Crystal; Space group; System; Theory; Remark; Result
BaTaO3; Pm-3m; +1.5% biaxial strain in the (111) plane; PET-OMAD-S (machine-learned potential); -; "energy relative to the unstrained cell 5.581 meV/atom; mean in-plane stress, positive in tension 4.353 GPa"
Na4H3F; P4/mmm, no. 123; +0.75% [110]/[001] shear strain; r2SCAN; -; "energy relative to the unstrained cell 0.039 meV/atom; shear stress 0.169 GPa"
Li2Ba2Cd3Sn3; Cm, no. 8; -0.75% biaxial strain parallel to (100); PBEsol; doubtful: the k-mesh, or the interpolation on it, may be too coarse; "energy relative to the unstrained cell 0.541 meV/atom; mean in-plane stress, positive in tension -0.306 GPa"
LiBiHf2O6; C2/m, no. 12; -0.8% biaxial strain parallel to (001); MACE-MPA-0+D3(BJ) (machine-learned potential); -; "energy relative to the unstrained cell 0.756 meV/atom; mean in-plane stress, positive in tension -0.991 GPa"
SiC3; P-4m2, no. 115; +4.5% biaxial strain parallel to (001); TPSS; -; "energy relative to the unstrained cell 53.79 meV/atom; mean in-plane stress, positive in tension 22.11 GPa"
CoNi4Cu5; P-6m2; -3% biaxial strain in the (0001) plane; EAM (force field); -; "energy relative to the unstrained cell 24.55 meV/atom; mean in-plane stress, positive in tension -12.46 GPa"
ordered Ba0.5Sr0.5O; R-3m, no. 166; +0.75% [0001]/[11-20] shear strain; LDA; -; "energy relative to the unstrained cell 0.185 meV/atom; shear stress 0.438 GPa"
HfTa4C5; R-3m, no. 166; +0.5% biaxial strain parallel to (0001); PET-OMAD-S (machine-learned potential); -; "energy relative to the unstrained cell 0.819 meV/atom; mean in-plane stress, positive in tension 2.327 GPa"
ordered Sn0.75Si0.75Ge0.5C; Cm, no. 8; +3% biaxial strain parallel to (001); PET-OMAD-S (machine-learned potential); -; "energy relative to the unstrained cell 19.13 meV/atom; mean in-plane stress, positive in tension 5.990 GPa"
ordered Sn0.5Si0.5O2; Cmmm, no. 65; -0.75% biaxial strain parallel to (010); PW91; -; "energy relative to the unstrained cell 2.489 meV/atom; mean in-plane stress, positive in tension -5.215 GPa"
WMo3N4; P3m1; -1.6% biaxial strain in the (0001) plane; PET-OMat-S (machine-learned potential); -; "energy relative to the unstrained cell 11.91 meV/atom; mean in-plane stress, positive in tension -12.07 GPa"
ordered Sn0.1Ge0.1Si0.8; R3m, no. 160; +1.5% biaxial strain parallel to (0001); PBEsol; -; "energy relative to the unstrained cell 4.934 meV/atom; mean in-plane stress, positive in tension 2.426 GPa"
Sn2Si4C3Ge3; Cm; +1.2% biaxial strain in the (010) plane; PET-OMat-S (machine-learned potential); -; "energy relative to the unstrained cell 2.678 meV/atom; mean in-plane stress, positive in tension 1.938 GPa"
pyrochlore La2Zr2O7; -; -0.8% [001] uniaxial strain; PET-OMAD-S (machine-learned potential); -; "energy relative to the unstrained cell 0.384 meV/atom; uniaxial stress, positive in tension -1.087 GPa"
La2FeAlO6; R-3, no. 148; -1.6% biaxial strain parallel to (0001); PET-OMat-S (machine-learned potential); -; "energy relative to the unstrained cell 5.201 meV/atom; mean in-plane stress, positive in tension -4.429 GPa"
high-temperature clinoenstatite (MgSiO3); C2/c; +1% uniaxial strain along [001]; PET-MAD-S 1.6 (machine-learned potential); -; "energy relative to the unstrained cell 0.621 meV/atom; uniaxial stress, positive in tension 1.895 GPa"
In7P6As; R3m, no. 160; +1.6% biaxial strain parallel to (0001); GFN1-xTB (tight binding); -; "energy relative to the unstrained cell 4.808 meV/atom; mean in-plane stress, positive in tension 1.778 GPa"
SnSi5C6; P3m1, no. 156; -1.2% biaxial strain parallel to (0001); MACE-MPA-0 (machine-learned potential); -; "energy relative to the unstrained cell 5.241 meV/atom; mean in-plane stress, positive in tension -6.152 GPa"
rhombohedral BaTiO3; -; +2% [0001] uniaxial strain; PBE; -; "energy relative to the unstrained cell 2.783 meV/atom; uniaxial stress, positive in tension 3.489 GPa"
LiAgSe; P4/nmm, no. 129; -1% biaxial strain parallel to (001); PBEsol; -; "energy relative to the unstrained cell 1.176 meV/atom; mean in-plane stress, positive in tension -1.048 GPa"
CeRu2Si2; I4/mmm; -3% uniaxial strain along [100]; PET-OMat-S (machine-learned potential); -; "energy relative to the unstrained cell 7.405 meV/atom; uniaxial stress, positive in tension -4.453 GPa"
HfPtSe3Te; -; sheet, biaxially strained in plane by -0.8%; PBEsol; -; "energy relative to the unstrained cell 1.219 meV/atom; mean in-plane stress, positive in tension -0.589 N/m"
W2NbCrN4; P3m1, no. 156; -1% biaxial strain parallel to (0001); CHGNet 0.3.0 (machine-learned potential); -; "energy relative to the unstrained cell 3.004 meV/atom; mean in-plane stress, positive in tension -4.479 GPa"
NiAgAl2; R3m, no. 160; +1.5% biaxial strain parallel to (0001); MACE-MPA-0 (machine-learned potential); -; "energy relative to the unstrained cell 3.355 meV/atom; mean in-plane stress, positive in tension 2.304 GPa"